With DFT-r2SCAN, we obtain for tetragonal Hf2PdCu (P4/mmm) an average DOS within approximately ±0.2 eV of the Fermi level of 0.849 states/eV per atom and a Fermi-surface average of vF of 3.444 10⁵ m/s.

With DFT-HSE06, we obtain for the (10-11) rhombohedral Zr6Mn7 surface (R-3m) (12.5-Å-thick slab) an average DOS within approximately ±0.2 eV of the Fermi level of 0.667 states/eV per atom.

With DFT-PBEsol, we obtain for the (10-10) hexagonal Hf3RhPd2Al3 surface (P-62m) (12.4-Å-thick slab) an average DOS within approximately ±0.2 eV of the Fermi level of 0.716 states/eV per atom.

Calculations on the (110) CsCl-type VTc surface (8.5-Å-thick slab) with v2-sregTM yield an average DOS within approximately ±0.2 eV of the Fermi level of 0.875 states/eV per atom.